r2SCAN+rVV10 gives HgRbS in C2/c a crystallographic density Dx of 5.04 g cm⁻³ and an atomisation energy per atom of 2.28 eV/atom.

r2SCAN gives FeMn4GeSb2 in C222_1 a cell volume per atom of 17.1 Å³ per atom.

r2SCAN gives PdRb2P2 in Cmcm a crystallographic density Dx of 3.89 g cm⁻³ and an atomisation energy per atom of 3.10 eV/atom.

r2SCAN+rVV10 gives ReCl4 in Fdd2 a formation energy per atom of -0.85 eV/atom.